[DFT (PBEsol)] Ir2Ni, (0001) film, about 13 Å thick ({111} on the underlying cubic axes), with Pd for the outermost Ir: density of states within about 0.2 eV of the Fermi level = 1.435 states/eV per atom, spin polarisation near the Fermi level = -32.49 %, largest spin moment on one atom = 0.532 μB